Simulation summary

Mg2 Mn1 S6 Sc2 (space group C2/m) by r²SCAN => effective mass of holes at 11° to the bc-plane normal 5.2 m_0, effective hole mass at right angles to that direction 3.2 m_0
Ag2 Br4 Sr1 (space group C2/m) by r2SCAN+rVV10 => mean atomic volume 30.9 Å^3/atom